compound; space group; theory; result
LaZnSi; P63/mmc; PET-OMat-S (machine-learned potential); "shear modulus (VRH average) 54.31 GPa; modulus of elasticity (Hill average) 130.9 GPa; elastic stiffness constant C11 156.1 GPa; elastic stiffness constant C12 40.19 GPa; elastic stiffness constant C13 42.91 GPa; elastic stiffness constant C33 109.1 GPa"
Sc2RuCo; P4/mmm; SevenNet-0 (machine-learned potential); "shear modulus (VRH average) 32.31 GPa; modulus of elasticity (Hill average) 90.48 GPa; elastic stiffness constant C11 207.7 GPa; elastic stiffness constant C12 122.9 GPa; elastic stiffness constant C13 124.5 GPa; elastic stiffness constant C33 198.8 GPa"
MoNi3; P6_3/mmc; MACE-MPA-0 (machine-learned potential); "shear modulus (VRH average) 87.54 GPa; modulus of elasticity (Hill average) 229.9 GPa; total energy with respect to the I4/mmm structure 20.51 meV atom⁻¹; ν (Hill average) 0.313; longitudinal wave velocity of the polycrystalline aggregate 5.853 km s⁻¹; polycrystalline shear wave velocity 3.052 km s⁻¹"
ScNb3Zr2; P-62m; SevenNet-l3i5 (machine-learned potential); "shear modulus (VRH average) 20.21 GPa; modulus of elasticity (Hill average) 57.58 GPa; elastic stiffness constant C11 150.4 GPa; elastic stiffness constant C12 114.2 GPa; elastic stiffness constant C13 112.6 GPa; elastic stiffness constant C33 161.2 GPa"